DFT results

- Ge [#227], Zn dopant at an Ge lattice site, 1/2⟨110⟩{001} Lomer edge dislocation,, Burgers vector 1/2⟨110⟩, line along ⟨110⟩, glide plane (001), core structure: 5/7 ring, one defect per 16.1 Å of line: HSE06 on r2SCAN geometries (remark: the same calculation in r2SCAN missed its lab check in Si; an electronic state is unsure; the crystal between the cell's cores is strongly sheared) binding energy to the dislocation (positive if they attract, Fermi level 0.05 eV above the valence band) 1.11 eV, binding energy to the dislocation (positive if they attract, Fermi level 0.14 eV above the valence band) 1.11 eV
- 3-atom niobium cluster on oxygen-covered Mo(110) (1/2 monolayer, three-fold hollows, 2×1), lowest-energy configuration found, surface reaction allowed: RPBE (remark: the same calculation in r2SCAN+rVV10 missed its lab check; it reacts with the surface, and a lower structure may well be missing) binding energy per atom against isolated adatoms (positive if bound) 1.29 eV, energy per atom relative to the bulk metal -0.16 eV, binding energy per atom against free atoms (positive if bound) 6.54 eV